Simulation summary

## ZrNb3Si4 in Pmmm
PBE results
remark: doubtful
electronic density of states near the Fermi level (within about 0.2 eV): 0.487 states/eV per atom